Task: estimate the LDA result for a sheet of MoReS$_{4}$.
Answer: electronic density of states near the Fermi level (within about 0.2 eV) 0.480 states/eV per atom

Task: estimate the LDA result for Ta$_{2}$Nb$_{2}$Si$_{3}$Ge in Pm, no. 6 (biaxially strained by +1.5% in the (001) plane, cell otherwise fixed).
Answer: electronic density of states near the Fermi level (within about 0.2 eV) 0.434 states/eV per atom

Task: estimate the WC result for Ti$_{2}$SiV in P4/mmm, no. 123.
Answer: electronic density of states near the Fermi level (within about 0.2 eV) 1.043 states/eV per atom

Q: What does RPBE give for VPtSe4 in C2/m (-0.8% (100) biaxial strain)?
A: The electronic density of states near the Fermi level (within about 0.2 eV) is 0.408 states/eV per atom, the DOS spin polarization near E$_{F}$ is 61.23 % and the largest atomic spin magnetic moment is 1.386 μ_B.

Q: What does vdW-DF-cx give for VNbO4 in Cmmm (+3% biaxial strain in the (010) plane, other dimensions held)?
A: The electronic density of states near the Fermi level (within about 0.2 eV) is 0.597 states/eV per atom, the DOS spin polarization near E$_{F}$ is 85.89 % and the largest atomic spin magnetic moment is 1.597 μ_B.

Task: estimate the PW91 result for CuIn$_{2}$ in Cmmm, no. 65.
Answer: electronic density of states near the Fermi level (within about 0.2 eV) 0.349 states/eV per atom

Q: What does PBE give for a sheet of WTiTe$_{4}$?
A: The electronic density of states near the Fermi level (within about 0.2 eV) is 0.708 states/eV per atom.

Q: What does rev-vdW-DF2 give for a sheet of ReMoS$_{2}$Se$_{2}$?
A: The electronic density of states near the Fermi level (within about 0.2 eV) is 0.514 states/eV per atom.

Task: estimate the PBEsol result for BaAl$_{4}$ in I4/mmm, no. 139.
Answer: electronic density of states near the Fermi level (within about 0.2 eV) 0.272 states/eV per atom

Q: What does PBEsol give for tin antimonide (SnSb) in P6/mmm, no. 191?
A: The electronic density of states near the Fermi level (within about 0.2 eV) is 0.509 states/eV per atom and the mean magnitude of the group velocity on the Fermi surface is 13.63 10⁵ m/s.

Q: What does rev-vdW-DF2 give for Sn$_{3}$Ge$_{2}$C in P3m1, no. 156?
A: The electronic density of states near the Fermi level (within about 0.2 eV) is 0.292 states/eV per atom.

Task: estimate the PBEsol result for TiMoPt$_{2}$Ni$_{2}$ in C2/m, no. 12 (ε$_{biax}$ = +1% in the (001) plane).
Answer: electronic density of states near the Fermi level (within about 0.2 eV) 0.781 states/eV per atom

Task: estimate the PBEsol result for BiSbSe3 in Immm.
Answer: electronic density of states near the Fermi level (within about 0.2 eV) 0.585 states/eV per atom

Task: estimate the AM05 result for CuAl2-type Ta2Ni in I4/mcm.
Answer: electronic density of states near the Fermi level (within about 0.2 eV) 0.953 states/eV per atom

Q: What does r2SCAN give for Sn$_{3}$C$_{2}$Ge in P3m1, no. 156?
A: The electronic density of states near the Fermi level (within about 0.2 eV) is 0.148 states/eV per atom.

Q: What does r2SCAN+D3(BJ) give for copper aluminum oxide (CuAlO$_{2}$) in P4/mmm, no. 123?
A: The electronic density of states near the Fermi level (within about 0.2 eV) is 0.188 states/eV per atom and the mean magnitude of the group velocity on the Fermi surface is 1.787 10⁵ m/s.

Q: What does PBEsol give for Zr2TiC in P63/mmc (+1.6% biaxial strain in the (0001) plane, other dimensions held)?
A: The electronic density of states near the Fermi level (within about 0.2 eV) is 0.652 states/eV per atom, the ΔE vs. the undeformed cell is 8.843 meV atom⁻¹ and the average in-plane normal stress (+ tensile, − compressive) is 5.190 GPa.

Q: What does PBEsol give for TiVO$_{4}$ in I$\bar{4}$m2, no. 119 (+1.2% [001] uniaxial strain)?
A: The electronic density of states near the Fermi level (within about 0.2 eV) is 0.536 states/eV per atom, the DOS spin polarization near E$_{F}$ is 95.58 % and the largest atomic spin magnetic moment is 0.944 μ_B.

Task: estimate the PBE result for Ba2FeSnO6 in P4/mmm (-2.25% [001] uniaxial strain) (remark: doubtful).
Answer: electronic density of states near the Fermi level (within about 0.2 eV) 0.091 states/eV per atom and DOS spin polarization near E$_{F}$ 14.80 %

Task: estimate the r2SCAN result for TaSi$_{3}$C$_{2}$Ge$_{2}$ in Pm, no. 6 (at 20 GPa).
Answer: electronic density of states near the Fermi level (within about 0.2 eV) 0.222 states/eV per atom

Q: What does revPBE give for PtNiAlAs in Pmn2$_{1}$, no. 31 (ε$_{biax}$ = +1.5% in the (001) plane)?
A: The electronic density of states near the Fermi level (within about 0.2 eV) is 0.329 states/eV per atom.

Q: What does r2SCAN give for Zn$_{2}$InAs in P6$_{3}$/mmc, no. 194 (at 2 GPa)?
A: The electronic density of states near the Fermi level (within about 0.2 eV) is 0.318 states/eV per atom.

Task: estimate the LDA result for HfZrMo$_{2}$C$_{4}$ in C2/m, no. 12 (ε$_{biax}$ = -2.4% in the (001) plane).
Answer: electronic density of states near the Fermi level (within about 0.2 eV) 0.296 states/eV per atom

Task: estimate the PBE result for LaZn$_{2}$Pt$_{3}$ in Cmmm, no. 65 (+0.8% [010] uniaxial strain) (remark: doubtful: the k-mesh, or the interpolation on it, may be too coarse).
Answer: electronic density of states near the Fermi level (within about 0.2 eV) 0.527 states/eV per atom